Computed values

Compound & Theory & Remark & log10 of the forward rate coefficient in s⁻¹ at 200 °C & log10 of the forward rate coefficient in s⁻¹ at 300 °C & log10 of the forward rate coefficient in s⁻¹ at 400 °C & log10(k_rev/s⁻¹) at 300 °C, per site at unit coverages \\
\hline
the reaction CCHCCHC* → CCHC* + CHC* on Ni(111) & harmonic transition-state theory on optB88-vdW//rev-vdW-DF2 & the same calculation in rev-vdW-DF2 missed its lab check on barriers & -1.6 & 1.0 & 2.9 & 4.7 \\